GaAlAsSb in No. 156, at 6 GPa; DFT (r2SCAN); calculated smallest direct gap 0.913 eV
TaPd2Ni in No. 123; DFT-PBEsol; near-Fermi-level density of states (DOS, window half-width ≈ 0.2 eV) 1.625 states/eV per atom; average band velocity magnitude at EF 1.896 10⁵ m/s; spin polarisation near the Fermi level 8.05 %; Hill shear modulus 36.85 GPa; E_VRH 105.0 GPa; stiffness matrix element C11 297.8 GPa
HgZrF6 in No. 148; r2SCANh+SOC; calculated bandgap 5.44 eV
GdIr in P63/mmc; PET-OMat-S (machine-learned potential); bulk modulus B0 104 GPa
CdIn2PbCl6 in No. 146; DFT (LDA); electron effective mass m* 0.45 m_0
Ga2Al2Te3Se3 in Cm; r2SCAN+rVV10; harmonic mean of the directional hole effective masses 0.560 m_0; Hill shear modulus 21.28 GPa; E_VRH 52.82 GPa; Poisson's ratio (Voigt–Reuss–Hill average) 0.241
Be4ZnCdSe6 in No. 1; HISS; bulk modulus B0 74 GPa
Ta2V2CN3 in No. 156; hybrid DFT (HSE06) (remark: doubtful: it includes the strain energy of another functional's geometry); ΔEf -0.97 eV per atom
Sc4InAl3N8 in No. 160; N12; volume 10.1 Å³ per atom
HfZr2S4Se2 in P-3m1; r2SCAN+D3(BJ) (remark: without LO-TO splitting); highest-frequency Γ mode without LO–TO splitting 336 cm^-1
Ti2C in No. 136, on the lattice of Zr2C; hybrid DFT (HSE06); calculated bandgap 0.00 eV
In3Al2P2Sb3 in No. 160, +3% uniaxial strain along [1-100], other dimensions held; DFT (LDA); calculated bandgap 0.00 eV